ordered Hg0.5Zn0.5Te (R3m, #160) by DFT (r2SCAN) → unit-cell parameter a 4.478 Å, length of lattice vector c 22.04 Å
ferruccite (NaBF4) (Cmcm, #63), (001) facet, 13.7 Å film by DFT (r2SCAN) → conduction band minimum below the vacuum level 0.87 eV
RuTiO4 (010) surface (Cmmm, #65), 13.3 Å film by DFT-PBE → net spin moment 0.22 μB per atom
hexagonal ReB2 (10-10) surface, 10.1 Å film by RPBE → E_vac − EF 4.60 eV
MoNiP (P-62m, #189), Pt_Ni, 1 in 9 by rev-vdW-DF2 (remark: doubtful: it includes the strain energy of another functional's geometry) → ΔE_sub 0.90 eV
ordered MoS1.25Se0.25Te0.5 (Cm, #8) by rev-vdW-DF2 → volume 20.2 A^3/atom
ordered Sc0.6In0.4N (R-3m, #166), neutral v_Sc (site 2 of 2), 30-atom cell, from the pure elements by DFT (LDA) (remark: doubtful: it includes the strain energy of another functional's geometry) → formation energy 9.82 eV
ordered K0.75Na0.25Au2 (P3m1, #156) by PET-MAD-S 1.6 (machine-learned potential) → formation energy -0.33 eV/atom
Li2Si (R-3m, #166), neutral v_Si, 24-atom cell by DFT-PBEsol → DOS near EF (about ±0.4 eV) 0.263 states/eV per atom
chalcopyrite CuAlS2 (110) surface, 9.4 Å film by DFT (r2SCAN) → valence band maximum below the vacuum level 5.69 eV
ordered SnS0.5Se1.5 (Pm, #6), two-dimensional structure, 2 layers by hybrid DFT (HSE06) (remark: doubtful) → valence band maximum below the vacuum level 6.61 eV
MnB2 (P6/mmm, #191), neutral v_Mn, 24-atom cell, Mn-rich by DFT-PBE (remark: not the ground state) → formation energy 1.10 eV
LiAl (R-3m, #166), neutral v_Li, under +2% of biaxial strain in the (111) plane, 32-atom cell, Li-rich by SevenNet-l3i5 (machine-learned potential) → formation energy 0.54 eV
MnP-type PtGe (Pnma, #62) by DFT-PBE → DOS near EF (about ±0.2 eV) 0.254 states/eV per atom
Na6BiSbO8 (P2, #3) by MACE-MPA-0 (machine-learned potential) → volume 13.2 A^3/atom
TlAgAl2F8 (I4/mmm) by DFT (r2SCAN) → computed bandgap 3.49 eV
Hf8C5 (R-3m) by MACE-MPA-0 (machine-learned potential) → Hill shear modulus 96.22 GPa, isotropic Young's modulus in the Voigt–Reuss–Hill (VRH) scheme 246.4 GPa, second-order elastic constant C11 346.1 GPa, second-order elastic constant C12 119.8 GPa, second-order elastic constant C13 109.7 GPa, second-order elastic constant C33 313.9 GPa
ordered Hf0.25Zr0.5Ti0.25N (P2/m, #10), Mo_Zr (site 2 of 2), 1 in 8 by DFT-PBE → DOS near EF (about ±0.4 eV) 0.354 states/eV per atom
V2NbTa2C5 (010) surface (Immm, #71), 6.6 Å film by rev-vdW-DF2 → E_vac − EF 4.09 eV
Ru2GeSi (P21), (001) surface, 4.8 Å film by DFT-PBE → E_vac − EF 4.59 eV
ordered In0.5Ga0.5N (010) surface (Cm, #8), 5.0 Å film by r2SCAN+D3(BJ) → conduction band minimum below the vacuum level 4.59 eV
Co2AlSi2 (P-3m1), (0001) surface, 13.9 Å film by DFT-PBEsol (remark: doubtful: it includes the strain energy of another functional's geometry) → E_surf 1.86 J/m²
NiPtGeSi (Pmn21, #31) by MACE-MPA-0 (machine-learned potential) → bulk modulus 144 GPa
ordered Ta0.5Nb0.5P2 (010) surface (Cm, #8), 6.5 Å film by PET-MAD-S 1.6 (machine-learned potential) → E_surf 1.98 J/m²